{"formula": "GaBiSe", "sg": "R-3m", "xc": "r2SCAN+rVV10", "density [g/cm³]": 7.726, "mean distance to the nearest neighbour [Å]": 2.714, "lattice constant a [Å]": 3.769, "lattice constant c [Å]": 37.50, "mean distance from the Se site to its 4 nearest neighbours [Å]": 2.810}
{"formula": "NbCo4Al", "sg": "F-43m", "xc": "PET-OMat-S (machine-learned potential)", "volume [Å³ per atom]": 12}